Calculated properties

According to GGA-PBEsol, a (001)-oriented ScSe2 surface (C2/m, #12) (10.4 Å thick film) has a surface energy of 0.33 J/m2.